r2SCAN+D3(BJ) run on Br4Cl2Cs3Rb3 (space group C2) finished: mixing energy relative to Cs3ClBr2 and Rb3ClBr2 in the Immm structure = 4.689 meV/atom